With PBEsol, we obtain for monoclinic ordered SrPb2Sb1.5As0.5 (Cm, monoclinic) a K0 of 34 GPa.